First-principles data

We ran DFT (r2SCAN) on La on Ti's site in a stack of amorphous HfO2 and amorphous SiO2 between TiN(001) electrodes with 1.7 more O per nm² (0.6 Å from the electrode's outer plane at interface 1 (with the amorphous HfO2), at a site bonded to 5 N + 1 O, 8.6×10¹³ per cm²) (remark: one site in one model; not checked against measurements) and found that its ΔEf at the electrode Fermi energy (reference states: dhcp-La, hcp-Ti) is 3.04 eV.

When F_N in an amorphous-HfO2 stack with TiN(001) electrodes on both sides (in the electrode's outer plane at interface 1, at a site bonded to 5 Ti, 8.6×10¹³ per cm²) is calculated with DFT-PBEsol (remark: one site in one model; not checked against measurements), the defect formation energy at the electrode Fermi level, referenced to F2 and N2 molecules is -1.82 eV.

We ran LAK on Si_Ru in an amorphous Al2O3 stack between Ru(0001) electrodes (in the electrode's outer plane at interface 1, at a site bonded to 1 O + 9 Ru, 10.5×10¹³ per cm²) (remark: one site in one model; not checked against measurements) and found that its defect formation energy at the Fermi level of the electrode, relative to Si and hcp Ru is -1.55 eV.